Computed values

optB88-vdW//rev-vdW-DF2 run on surface reaction RuO(Me-amd)(ads) → RuO(ads) + Me-amd(ads) on Ru(0001), Me-amd: N,N'-dimethylacetamidinate (remark: this method puts whole depositions too far uphill) finished: reaction energy with each species adsorbed separately = 0.08 eV
DFT (LDA) run on wurtzite AlN with Sc on 33.3% of the cation sites, (0001) film at -2% biaxial strain, one quasi-random Al32Sc16N48 cell, uniform polarization reversal through the layered hexagonal structure (remark: the same calculation in r2SCAN+rVV10 missed its lab check; real films switch at far lower fields) finished: Ec (intrinsic, max. path slope, forward) = 28.6 MV/cm, intrinsic coercive field for backward switching, from the steepest slope of the energy path = 28.6 MV/cm
ωB97M-V/C-PCM//B3LYP-D4 run on the aqueous cleavage of the Hf-N bond of Hf(OH)3-NHHf(OH)3 (a cluster model of the oxidised surface of a nitride of Hf) by H2O2 (keeping its O-O bond), 3 further explicit waters, etchant at 1 mol/L, a path on which the metal first binds the new group (remark: this method missed its lab check; the metal has fewer neighbors than in many solids, so may react far more easily than its film; the metal may hold too few waters; ωB97M-V's barriers on metals are below measured ones; forms with a further bridge, which can be much lower, were left out) finished: activation free energy at 25 °C (largest rise from the reactants or any earlier minimum) = 78.4 kJ/mol, log10 of the pseudo-first-order Eyring rate constant per bond in s⁻¹ at 25 °C and 1 mol/L etchant = -0.9
PBE0-D3(BJ) run on gaseous La(iPr-fmd)3, iPr-fmd: N,N'-diisopropylformamidinato finished: electric dipole moment = 0.01 D, E(HOMO) = -5.71 eV, calculated HOMO-LUMO separation = 5.50 eV, E_ZPE = 1694.4 kJ/mol, absolute entropy at 298 K (standard state) = 937 J/(mol K), harmonic IR peak position of the most intense band = 1632 cm⁻¹
HSE06-D3(BJ)//r²SCAN+rVV10 run on native copper oxide modeled as Cu2O(100) with 5.6 bridging OH nm⁻², reaction Hf(OiPr)4 → Hf(OiPr)3* + OiPr* (with further changes of bonds; Hf(OiPr)4 = tetraisopropoxohafnium), slab cell with a surface area of 1.43 nm² (remark: r2SCAN+rVV10 missed its lab check on barriers; a lower path may exist; crowded by its periodic images) finished: transition-state energy relative to the separated reactants = -0.97 eV
DFT-r2SCAN run on Zr-doped Pca21 HfO2, 25% of cation sites, with (100)-layered dopants occupying adjacent cation planes in sequence, unstrained Hf24Zr8O64 supercell finished: mean strain-clamped static permittivity, electronic plus ionic = 22.6, long-axis (a) static dielectric constant, strain-clamped = 19.8, εb at fixed strain (static) = 24.7, static dielectric constant parallel to the polarization axis c at constant strain = 23.2
DFT-HSE06 run on wurtzite CdS (P63mc), Cr on Cd's site (remark: a charge may not be stable; this method missed its lab check) finished: most positive stable charge state = 2 e
HSE06 on r²SCAN+rVV10 geometries run on parallel-stacked bilayer BN (Ab Bc registry), anion positions in capital letters, lowest atomic plane first (remark: not checked against measurements; the conduction edge is a shallow state that may depend on the vacuum's width) finished: calculated electronic band gap = 5.8 eV
DFT-r2SCAN run on S substituting for Al at the coincidence interface of NiAl(110) with Si-terminated 3C-SiC(111), substituting on the most open Al site, one solute atom per 1.16 nm², matched at 10:14 surface cells, rotated by 10.9°, SiC strained by 1.4% and -0.6% (remark: not checked against measurements; an idealized interface, with no sites tried inside the SiC) finished: impurity segregation energy with respect to a substitutional lattice site in bulk NiAl (negative if bound) = -1.96 eV
LC-ωPBE-D3(BJ)/SMD//B3LYP-D4 with no outer waters run on conversion of [Hf(OH)2(H2O)6]²⁺ to [Hf(C4H4O6)(H2O)6]²⁺ in water with uptake of one C4H6O6 and loss of 2 H2O, ligand, in any protonation state: L-tartrate (remark: not checked against measurements, and ωB97M-V/SMD's mean absolute error on binding constants is 8.1 log units) finished: log K at 25 °C = 8.7
rev-vdW-DF2 on r²SCAN+rVV10 geometries run on B- and P-doped silica glass with B:P:Si = 3:2:14 (simulated as Si28B6P4O75), reaction P=O + H2O → P(OH)-OH of one molecule with one P=O bond, at one 1.46 Å bond chosen for a low-energy saddle point, where the P under attack has 4 O neighbours and the O of the double bond has 1 P (remark: barely checked against measurements; the glass is a bond-switching model; other bonds change too; probably about 0.2 eV too low, to judge by coupled cluster on molecules; a higher saddle may lie on the way) finished: TS energy (relative to the isolated molecule and bare glass) = 0.49 eV, activation energy Ea from the lowest-energy pre-reaction state at the bond = 0.48 eV
DFT (LDA) run on rutile TiO2 with 2 Ti replaced by Sc and 2 by Ta in a supercell of 8 formula units, lowest arrangement found, stress-free, space group Imma, the ideal rutile cell's axes a ≤ b (remark: the same calculation in PBEsol on the r2SCAN+rVV10 structure missed its lab check) finished: aa component of the electronic dielectric tensor = 6.11, bb component of the electronic dielectric tensor = 6.11, ε^∞_cc = 7.07
transition-state theory on r²SCAN+rVV10 run on Si30C10O55H30 model of organosilicate glass (SiCOH) with a methyl-to-silicon ratio of 1:3, one CO2 molecule, in the ring of 11 Si and 11 O atoms forming one cell's bottleneck, centred 1.64 Å from the nearest atom of the undisturbed network, closest approach 2.38 Å (O to H) (remark: not checked against measurements; the glass is a bond-switching model; may hold only below about 10^5 Pa; uncertain by an order of magnitude or more; a real film may be far more permeable) finished: base-10 logarithm of the gas permeability of that cell in mol/(m·s·Pa) at 25 °C in the dilute limit = -19.4
r²SCAN+rVV10 run on free-standing β-Ga2O3 (-201) slab (C2/m phase) with 8 cation layers, bare slab, Miller indices for a 12.2 × 3.0 × 5.8 Å cell (remark: not checked against measurements) finished: mean bond length of surface oxygen with 3 cation neighbours = 1.89 Å, average q_Bader of surface O bound to 3 cations = -1.26 e, mean bond length of surface oxygen with 4 cation neighbours = 2.04 Å, average q_Bader of surface O bound to 4 cations = -1.31 e
DFT-HSE06 run on wurtzite AlN (P63mc), Os_Al center, most stable configuration of each charge state (remark: not checked against measurements) finished: shift of the defect formation energy on -1.5% hydrostatic volume change, q = +1, Fermi level pinned at the valence band maximum = 72 meV, shift of the defect formation energy on +1.5% hydrostatic volume change, q = +1, Fermi level pinned at the valence band maximum = -69 meV, formation enthalpy change of the defect in charge state +1 with -2% equibiaxial strain in the (001) plane, Fermi energy at the valence-band edge = 139 meV, formation enthalpy change of the defect in charge state +1 with +2% equibiaxial strain in the (001) plane, Fermi energy at the valence-band edge = -104 meV, strain-induced shift in formation energy for the lowest-energy defect orientation, uniaxial stress along [100], -1% strain, q = +1, EF = E_VBM = 17 meV, strain-induced shift in formation energy for the lowest-energy defect orientation, uniaxial stress along [100], +1% strain, q = +1, EF = E_VBM = -19 meV
DFT-PBEsol run on rutile TiO2 with 1 Hf for Ti in 8 formula units, (110) film clamped to the lattice of IrO2, space group Imm2 (remark: not checked against measurements; functionals give different space groups; for one orientation of the dopants) finished: ω_min of the optical phonons at Γ (24-atom cell, nonanalytic term excluded) = 22 cm⁻¹, highest zone-centre optical phonon frequency in the 24-atom cell without LO-TO splitting = 872 cm⁻¹